Relaxed structures from a DFT study of Fe on B's site at the B core of the 30° Shockley partial in BAs (F-43m)

They can include metastable forms and reference structures, such as a clean host or a free molecule. Learned potentials proposed many of the starting structures, and made any amorphous part.

The defect in the perfect supercell (As288B287Fe, charge -1, net moment 4 μB), relaxed in r2SCAN:
576
Lattice="17.5808 -16.5754 0 17.5808 16.5754 0 0 0 13.5337" pbc="T T T"
As 17.58 -14.502 0.001
B 19.532 -13.814 0
As 13.674 -11.736 0.001
As 19.531 -11.742 0
B 21.482 -11.054 -0.001
B 15.627 -11.047 0
As 9.766 -8.976 0
As 15.625 -8.976 0
As 21.481 -8.981 0
B 11.719 -8.286 0
B 17.578 -8.287 -0.001
B 23.432 -8.293 -0.001
As 11.719 -6.214 0
As 17.576 -6.216 -0.001
As 23.408 -6.215 0.018
B 7.814 -5.523 0
B 13.672 -5.525 -0.001
B 19.527 -5.526 0
B 25.346 -5.533 0.012
As 7.814 -3.452 0
As 13.673 -3.453 -0.001
As 19.533 -3.454 -0.001
As 31.254 -3.453 0.004
B 3.906 -2.763 0
B 9.767 -2.762 -0.001
B 15.627 -2.764 -0.001
B 21.487 -2.764 -0.001
B 27.34 -2.698 0.021
As 3.906 -0.691 0
As 9.767 -0.69 -0.001
As 15.628 -0.693 -0.001
As 21.488 -0.692 0
As 33.21 -0.687 0.002
As 27.335 -0.65 0.026
B 0.001 0.001 0.002
B 5.859 -0.001 0
B 11.721 0 -0.001
B 17.582 -0.002 -0.001
B 23.441 0.001 0
B 29.303 0.014 0.005
As 5.858 2.07 -0.001
As 17.582 2.07 -0.001
As 23.441 2.073 0.001
As 29.302 2.082 0.004
B 7.813 2.761 0
B 19.535 2.762 0
B 25.393 2.77 0.002
B 31.256 2.77 0.002
As 13.676 4.83 -0.001
As 19.535 4.834 0
As 25.393 4.84 0.001
B 9.766 5.529 -0.001
B 15.629 5.523 0
B 21.488 5.526 0
B 27.347 5.529 0.001
As 15.629 7.595 0
As 21.489 7.598 0
B 11.742 8.254 0.03
B 17.583 8.287 0.001
B 23.441 8.29 0
As 17.586 10.359 0.003
As 23.442 10.361 0
B 13.723 11.042 0.046
B 19.538 11.049 0.001
As 19.534 13.122 0.001
B 15.626 13.813 0.004
As 11.816 10.301 0.149
B 16.603 -13.812 1.693
As 16.602 -11.74 1.692
As 22.463 -11.741 1.691
B 18.554 -11.051 1.692
B 12.696 -11.046 1.693
As 12.696 -8.976 1.692
As 18.553 -8.979 1.692
As 24.417 -8.978 1.689
B 8.79 -8.285 1.692
B 14.648 -8.286 1.692
B 20.504 -8.289 1.692
As 8.791 -6.214 1.691
As 14.648 -6.215 1.691
As 20.494 -6.217 1.698
As 26.378 -6.216 1.684
B 10.743 -5.524 1.691
B 16.6 -5.526 1.691
B 22.437 -5.528 1.701
B 28.343 -5.533 1.739
As 4.884 -3.452 1.692
As 10.743 -3.453 1.691
As 16.604 -3.455 1.691
As 22.462 -3.454 1.692
As 28.328 -3.451 1.69
B 6.837 -2.762 1.692
B 12.697 -2.763 1.691
B 18.557 -2.764 1.691
B 24.419 -2.763 1.687
B 30.28 -2.76 1.695
As 0.978 -0.69 1.693
As 6.837 -0.691 1.691
As 12.698 -0.691 1.69
As 18.558 -0.692 1.691
As 24.417 -0.687 1.694
As 30.278 -0.688 1.694
B 2.93 0.001 1.693
B 8.79 -0.001 1.691
B 14.652 -0.003 1.69
B 20.512 -0.001 1.691
B 26.363 0.032 1.707
B 32.232 0.002 1.694
As 2.93 2.072 1.692
As 8.79 2.07 1.691
As 14.653 2.067 1.69
As 20.512 2.071 1.691
As 26.365 2.092 1.702
As 32.231 2.074 1.693
B 4.883 2.762 1.691
B 10.744 2.76 1.691
B 16.606 2.76 1.691
B 22.465 2.764 1.692
B 28.323 2.771 1.695
As 10.746 4.831 1.691
As 16.606 4.832 1.691
As 22.465 4.835 1.692
As 28.323 4.84 1.694
B 6.836 5.524 1.69
B 12.709 5.501 1.704
B 18.56 5.524 1.692
B 24.417 5.53 1.693
As 12.71 7.563 1.705
As 18.56 7.596 1.692
As 24.418 7.6 1.692
B 8.791 8.287 1.688
B 14.659 8.283 1.697
B 20.513 8.288 1.692
As 14.695 10.36 1.714
As 20.515 10.36 1.693
B 16.635 11.048 1.711
B 22.467 11.052 1.692
As 16.61 13.122 1.695
B 18.56 13.814 1.694
As 17.58 -14.503 3.384
B 19.533 -13.813 3.384
As 13.672 -11.739 3.384
As 19.533 -11.741 3.383
B 21.486 -11.051 3.382
B 15.625 -11.05 3.384
As 9.766 -8.975 3.384
As 15.624 -8.978 3.384
As 21.485 -8.979 3.382
B 11.719 -8.285 3.384
B 17.576 -8.288 3.383
B 23.439 -8.289 3.381
As 11.718 -6.214 3.383
As 17.572 -6.216 3.385
As 23.437 -6.216 3.381
B 7.815 -5.523 3.383
B 13.67 -5.525 3.382
B 19.522 -5.527 3.386
B 25.396 -5.53 3.377
As 7.814 -3.452 3.383
As 13.673 -3.454 3.382
As 19.532 -3.454 3.384
As 25.397 -3.455 3.38
As 31.257 -3.454 3.386
B 3.909 -2.761 3.384
B 9.767 -2.762 3.383
B 15.627 -2.765 3.382
B 21.486 -2.763 3.383
B 27.352 -2.76 3.382
As 3.908 -0.69 3.384
As 9.768 -0.691 3.383
As 15.629 -0.695 3.381
As 21.487 -0.691 3.384
As 27.346 -0.685 3.386
As 33.208 -0.691 3.385
B 0 0 3.385
B 5.861 0.001 3.383
B 11.721 -0.002 3.383
B 17.581 -0.002 3.382
B 23.44 0.001 3.385
B 29.301 0.003 3.386
As 5.861 2.072 3.383
As 11.722 2.069 3.382
As 17.583 2.069 3.382
As 23.44 2.074 3.385
As 29.3 2.075 3.385
B 13.68 2.75 3.387
B 7.814 2.762 3.382
B 19.536 2.761 3.383
B 25.39 2.777 3.39
B 31.253 2.764 3.385
As 7.814 4.834 3.381
As 13.682 4.817 3.388
As 19.537 4.833 3.383
As 25.391 4.844 3.388
B 9.769 5.524 3.382
B 15.633 5.519 3.385
B 21.489 5.526 3.383
B 27.346 5.53 3.385
As 9.769 7.596 3.38
As 15.634 7.592 3.386
As 21.49 7.598 3.383
B 11.725 8.282 3.384
B 17.588 8.285 3.386
B 23.442 8.291 3.383
As 11.723 10.361 3.409
As 17.602 10.359 3.393
As 23.444 10.362 3.383
B 13.683 11.048 3.39
B 19.549 11.05 3.39
As 19.538 13.122 3.385
B 15.63 13.812 3.386
B 16.602 -13.813 5.076
As 16.602 -11.741 5.075
As 22.464 -11.741 5.074
B 18.555 -11.051 5.075
B 12.695 -11.048 5.076
As 12.694 -8.977 5.075
As 18.554 -8.979 5.074
As 24.417 -8.978 5.073
B 8.79 -8.284 5.076
B 14.647 -8.287 5.075
B 20.507 -8.289 5.074
As 8.79 -6.213 5.075
As 14.644 -6.216 5.074
As 20.505 -6.216 5.073
As 26.372 -6.216 5.073
B 10.743 -5.524 5.075
B 16.594 -5.526 5.074
B 22.461 -5.527 5.073
B 28.33 -5.529 5.075
As 4.886 -3.452 5.076
As 10.743 -3.453 5.075
As 16.602 -3.455 5.074
As 22.465 -3.454 5.074
As 28.325 -3.454 5.077
B 6.838 -2.761 5.075
B 12.697 -2.764 5.074
B 18.555 -2.763 5.074
B 24.421 -2.765 5.075
B 30.279 -2.764 5.078
As 0.977 -0.691 5.076
As 6.838 -0.69 5.075
As 12.698 -0.694 5.074
As 18.557 -0.692 5.074
As 24.418 -0.691 5.076
As 30.277 -0.691 5.077
B 2.93 0 5.075
B 8.791 0 5.074
B 14.654 -0.009 5.074
B 20.51 0 5.075
B 26.371 0.003 5.077
B 32.231 0 5.077
As 2.93 2.072 5.075
As 8.791 2.071 5.074
As 14.656 2.058 5.074
As 20.511 2.072 5.075
As 26.369 2.077 5.077
As 32.23 2.072 5.076
B 4.883 2.763 5.074
B 10.745 2.76 5.074
B 16.608 2.757 5.074
B 22.463 2.765 5.076
B 28.323 2.766 5.077
As 10.746 4.831 5.073
As 16.61 4.829 5.075
As 22.464 4.837 5.076
As 28.323 4.837 5.076
B 6.837 5.525 5.073
B 12.703 5.515 5.073
B 18.562 5.522 5.075
B 24.415 5.535 5.076
As 12.701 7.589 5.072
As 18.564 7.594 5.076
As 24.417 7.603 5.076
B 8.791 8.286 5.072
B 14.655 8.284 5.075
B 20.517 8.287 5.076
As 14.659 10.358 5.078
As 20.525 10.36 5.077
B 16.615 11.049 5.077
B 22.473 11.052 5.076
As 16.607 13.121 5.077
B 18.56 13.813 5.077
As 11.72 10.357 6.741
As 17.58 -14.504 6.767
B 19.533 -13.813 6.766
As 13.672 -11.74 6.767
As 19.532 -11.742 6.766
B 21.485 -11.051 6.765
B 15.624 -11.05 6.766
As 9.766 -8.975 6.767
As 15.624 -8.979 6.766
As 21.485 -8.979 6.765
B 11.719 -8.285 6.767
B 17.575 -8.289 6.765
B 23.438 -8.289 6.764
As 11.718 -6.214 6.767
As 17.571 -6.217 6.762
As 23.435 -6.217 6.764
B 7.815 -5.523 6.768
B 13.67 -5.525 6.767
B 19.52 -5.527 6.76
B 25.393 -5.531 6.768
As 7.814 -3.452 6.767
As 13.673 -3.454 6.766
As 19.531 -3.454 6.765
As 25.396 -3.456 6.77
As 31.255 -3.455 6.77
B 3.908 -2.762 6.767
B 9.767 -2.763 6.767
B 15.627 -2.765 6.767
B 21.486 -2.763 6.765
B 27.352 -2.763 6.774
As 3.908 -0.69 6.767
As 9.768 -0.692 6.766
As 15.629 -0.695 6.767
As 21.487 -0.691 6.765
As 27.346 -0.688 6.769
As 33.208 -0.691 6.768
B -0.001 0 6.768
B 5.861 0 6.766
B 11.721 -0.003 6.766
B 17.581 -0.002 6.767
B 23.44 0.001 6.766
B 29.3 0.002 6.769
As 5.86 2.072 6.766
As 11.722 2.068 6.765
As 17.583 2.069 6.767
As 23.44 2.074 6.766
As 29.3 2.074 6.768
B 13.68 2.748 6.76
B 7.814 2.761 6.765
B 19.535 2.761 6.767
B 25.391 2.775 6.764
B 31.253 2.764 6.768
As 7.814 4.833 6.765
As 13.682 4.814 6.757
As 19.536 4.833 6.768
As 25.392 4.843 6.765
B 9.768 5.522 6.764
B 15.633 5.518 6.764
B 21.489 5.526 6.768
B 27.346 5.53 6.767
As 9.768 7.594 6.764
As 15.634 7.592 6.765
As 21.49 7.598 6.768
B 11.725 8.279 6.76
B 17.588 8.285 6.765
B 23.442 8.291 6.768
As 17.599 10.358 6.762
As 23.445 10.362 6.769
B 13.68 11.047 6.766
B 19.547 11.05 6.764
As 19.537 13.122 6.768
B 15.629 13.811 6.768
As 20.49 -6.217 8.448
B 22.431 -5.529 8.443
B 28.337 -5.541 8.411
B 26.364 0.026 8.449
B 12.71 5.496 8.44
As 12.711 7.554 8.436
As 14.686 10.358 8.445
B 16.629 11.047 8.446
B 16.602 -13.813 8.459
As 16.601 -11.741 8.458
As 22.462 -11.743 8.457
B 18.553 -11.052 8.457
B 12.696 -11.046 8.458
As 12.695 -8.976 8.458
As 18.552 -8.98 8.456
As 24.415 -8.98 8.456
B 8.79 -8.285 8.459
B 14.648 -8.286 8.458
B 20.502 -8.29 8.455
As 8.791 -6.214 8.46
As 14.648 -6.215 8.458
As 26.37 -6.22 8.46
B 10.743 -5.524 8.459
B 16.6 -5.526 8.457
As 4.884 -3.452 8.459
As 10.743 -3.453 8.459
As 16.603 -3.455 8.458
As 22.46 -3.455 8.456
As 28.326 -3.46 8.466
B 6.837 -2.762 8.459
B 12.697 -2.763 8.458
B 18.556 -2.764 8.458
B 24.418 -2.764 8.463
B 30.278 -2.764 8.462
As 0.977 -0.691 8.459
As 6.837 -0.691 8.458
As 12.698 -0.692 8.458
As 18.558 -0.692 8.458
As 24.417 -0.689 8.457
As 30.277 -0.691 8.461
B 2.93 0 8.458
B 8.79 -0.001 8.457
B 14.652 -0.004 8.458
B 20.511 -0.001 8.458
B 32.23 0.001 8.46
As 2.929 2.071 8.458
As 8.79 2.069 8.457
As 14.653 2.067 8.457
As 20.512 2.071 8.459
As 26.366 2.088 8.452
As 32.23 2.073 8.459
B 4.882 2.761 8.457
B 10.744 2.759 8.456
B 16.606 2.76 8.458
B 22.465 2.764 8.459
B 28.323 2.77 8.458
As 10.746 4.828 8.455
As 16.606 4.832 8.458
As 22.465 4.835 8.459
As 28.323 4.839 8.458
B 6.835 5.523 8.457
B 18.559 5.524 8.459
B 24.417 5.53 8.459
As 18.56 7.596 8.459
As 24.418 7.6 8.46
B 8.789 8.284 8.455
B 14.658 8.28 8.453
B 20.513 8.288 8.459
As 20.515 10.36 8.46
B 22.467 11.052 8.46
As 16.607 13.121 8.459
B 18.559 13.813 8.459
As 11.806 10.288 10.001
B 19.532 -13.815 10.149
As 13.673 -11.737 10.15
As 19.53 -11.743 10.149
B 21.481 -11.055 10.148
As 15.625 -8.977 10.15
As 21.479 -8.983 10.146
B 17.578 -8.288 10.149
B 23.428 -8.295 10.145
As 17.576 -6.216 10.149
As 23.398 -6.218 10.124
B 19.527 -5.526 10.148
B 25.331 -5.54 10.129
As 13.673 -3.453 10.15
As 19.533 -3.454 10.149
B 15.627 -2.764 10.15
B 21.486 -2.764 10.149
B 27.339 -2.715 10.138
As 9.767 -0.69 10.15
As 15.628 -0.693 10.15
As 21.488 -0.692 10.15
As 27.336 -0.659 10.133
B 5.859 -0.002 10.15
B 11.721 0 10.15
B 17.582 -0.002 10.15
As 5.858 2.069 10.149
As 11.721 2.071 10.149
As 29.301 2.079 10.15
B 7.812 2.759 10.148
B 13.676 2.758 10.149
As 7.81 4.829 10.149
As 13.676 4.829 10.147
B 9.766 5.525 10.146
B 15.629 5.522 10.149
As 9.766 7.596 10.146
B 11.744 8.243 10.105
B 13.711 11.041 10.121
As 17.58 -14.503 10.15
B 15.626 -11.047 10.15
As 9.766 -8.976 10.151
B 11.719 -8.286 10.15
As 11.719 -6.214 10.15
B 7.814 -5.524 10.151
B 13.672 -5.525 10.15
As 7.814 -3.452 10.15
As 25.395 -3.459 10.154
As 31.248 -3.454 10.156
B 3.906 -2.763 10.151
B 9.767 -2.762 10.15
As 3.905 -0.692 10.15
As 33.209 -0.688 10.152
B -0.001 0 10.15
B 23.441 0.001 10.151
B 29.302 0.01 10.151
As 17.582 2.07 10.15
As 23.441 2.073 10.15
B 19.535 2.762 10.15
B 25.393 2.77 10.15
B 31.256 2.769 10.151
As 19.535 4.834 10.151
As 25.393 4.84 10.151
B 21.488 5.526 10.151
B 27.347 5.529 10.151
As 15.629 7.595 10.15
As 21.489 7.598 10.151
B 17.583 8.286 10.15
B 23.441 8.29 10.151
As 17.585 10.359 10.151
As 23.442 10.361 10.151
B 19.537 11.049 10.152
As 19.534 13.121 10.152
B 15.622 13.812 10.151
B 16.609 -13.802 11.842
As 22.451 -11.758 11.841
As 16.606 -11.734 11.842
B 12.696 -11.047 11.842
B 18.557 -11.047 11.841
As 12.696 -8.976 11.842
As 18.556 -8.977 11.841
As 24.39 -9.018 11.838
B 8.79 -8.285 11.842
B 14.649 -8.287 11.842
B 20.507 -8.288 11.841
B 26.32 -8.33 11.836
As 26.189 -6.285 11.832
As 8.79 -6.214 11.842
As 14.648 -6.215 11.841
As 20.503 -6.216 11.841
B 10.743 -5.524 11.842
B 16.6 -5.526 11.841
B 22.454 -5.527 11.839
Fe 28.32 -5.522 11.842
As 4.883 -3.452 11.842
As 10.744 -3.452 11.842
As 16.604 -3.454 11.841
As 22.464 -3.454 11.841
B 6.837 -2.762 11.842
B 12.697 -2.763 11.841
B 18.557 -2.764 11.841
B 24.418 -2.763 11.842
B 30.299 -2.701 11.848
As 0.974 -0.694 11.843
As 6.837 -0.69 11.842
As 12.698 -0.691 11.841
As 18.558 -0.692 11.841
As 24.419 -0.69 11.842
As 30.305 -0.652 11.846
B 2.926 -0.004 11.842
B 8.79 0 11.841
B 14.652 -0.003 11.841
B 20.512 -0.001 11.842
B 26.369 0.011 11.844
B 32.248 0.03 11.844
As 2.924 2.065 11.842
As 8.79 2.072 11.841
As 14.652 2.068 11.841
As 20.512 2.071 11.842
As 26.369 2.08 11.843
As 32.242 2.09 11.843
B 4.874 2.751 11.841
B 10.744 2.764 11.841
B 16.606 2.761 11.841
B 22.465 2.764 11.842
B 28.324 2.768 11.843
As 10.744 4.837 11.84
As 16.605 4.833 11.842
As 22.465 4.835 11.842
As 28.324 4.838 11.843
B 6.814 5.498 11.84
B 12.7 5.526 11.84
B 18.559 5.524 11.842
B 24.417 5.53 11.843
As 12.697 7.599 11.837
As 18.559 7.597 11.842
As 24.417 7.6 11.842
B 14.652 8.286 11.842
B 20.512 8.288 11.842
As 14.648 10.358 11.847
As 20.514 10.36 11.843
B 16.602 11.046 11.844
B 22.466 11.051 11.842
As 16.6 13.12 11.844
B 18.554 13.81 11.843
As 28.328 -3.259 11.851
As 25.4 -3.453 13.53
As 11.721 2.072 13.532
B 13.676 2.759 13.532
As 7.811 4.831 13.531
As 9.766 7.602 13.528
